Simulation summary

## Zr₂BTe (No. 166)
DFT (PBEsol) results
energy of formation: -0.81 eV per atom

## Ba₂AgP (No. 160)
DFT (PBEsol) results
energy of formation: -0.61 eV per atom

## ordered CaS₀.₈Se₀.₂ (No. 12)
DFT-LDA results
energy of formation: -2.32 eV per atom

## ZrVSn (No. 129)
revTPSS results
remark: doubtful: it includes the strain energy of another functional's geometry
energy of formation: -0.40 eV per atom

## LaYCu₂ (No. 38)
HSE06 hybrid DFT results
remark: doubtful: it includes the strain energy of another functional's geometry
energy of formation: -0.19 eV per atom

## HgGa₄As₄Se (No. 160)
HSE06 hybrid DFT results
energy of formation: -0.43 eV per atom

## Zn₆SSe₅ (No. 156)
DFT (PBEsol) results
energy of formation: -0.69 eV per atom

## BaRh₃B₂ (No. 191)
DFT (PBEsol) results
energy of formation: -0.47 eV per atom

## NaLi₂VO₄ (No. 121)
DFT (PBEsol) results
energy of formation: -2.32 eV per atom

## L12 CrPt₃
SCAN results
remark: doubtful: it includes the strain energy of another functional's geometry
energy of formation: -0.45 eV per atom

## PdNiCuIn (No. 119)
optB88-vdW results
energy of formation: -0.16 eV per atom

## LaScS₂ (No. 123)
MACE-MPA-0 (machine-learned potential) results
energy of formation: -1.87 eV per atom

## ordered Hf₀.₅Zr₀.₅GeO₄ (No. 119)
r2SCAN+D3(BJ) results
energy of formation: -2.83 eV per atom

## BaCdBiH (No. 156)
DFT-LDA results
energy of formation: -0.62 eV per atom

## MgFeNi2C (P4/mmm)
MACE-MPA-0 (machine-learned potential) results
energy of formation: -0.09 eV per atom

## Zr₆ZnSn (No. 200)
DFT (PBEsol) results
energy of formation: -0.28 eV per atom

## Ti₄NiAl (No. 97)
r2SCAN meta-GGA results
energy of formation: -0.18 eV per atom

## MnHfBr₆ (No. 148)
DFT-LDA results
remark: doubtful: it includes the strain energy of another functional's geometry
energy of formation: -1.32 eV per atom

## YNiMnZn (No. 160)
DFT-LDA results
remark: doubtful: it includes the strain energy of another functional's geometry
energy of formation: 0.00 eV per atom

## ScCuSi (No. 189)
DFT (PBEsol) results
energy of formation: -0.73 eV per atom

## ordered BeAs₀.₅P₃.₅ (No. 1)
DFT (PBEsol) results
energy of formation: -0.12 eV per atom

## Gd₃ScC (No. 221)
r2SCAN meta-GGA results
energy of formation: -0.08 eV per atom

## ZrMoWO₈ (No. 156)
r2SCAN+D3(BJ) results
energy of formation: -2.59 eV per atom

## ordered Sn₀.₈Ge₀.₂S (No. 166)
r2SCAN meta-GGA results
energy of formation: -0.35 eV per atom

## Hg3Te2F2 (I213)
MS1 results
energy of formation: -0.73 eV per atom

## Ti₃In (No. 139)
r2SCAN+rVV10 results
remark: doubtful: it includes the strain energy of another functional's geometry
energy of formation: -0.20 eV per atom

## NiCo2Sn2 (P-6m2)
MS2 results
remark: not the ground state; doubtful: it includes the strain energy of another functional's geometry
energy of formation: -0.17 eV per atom

## Pb₂SbAsO₄I₂ (No. 38)
r2SCAN meta-GGA results
energy of formation: -1.18 eV per atom

## La3In2Ga (P-3m1)
PET-MAD-S 1.6 (machine-learned potential) results
energy of formation: -0.60 eV per atom

## HfWCS (No. 187)
vdW-DF2 results
energy of formation: -0.63 eV per atom

## ordered In₀.₇₅Al₀.₂₅P₀.₂₅As₀.₇₅ (No. 8)
PET-OMat-S (machine-learned potential) results
energy of formation: -0.29 eV per atom

## W₂IrCo (No. 139)
SCAN results
remark: doubtful: it includes the strain energy of another functional's geometry
energy of formation: -0.11 eV per atom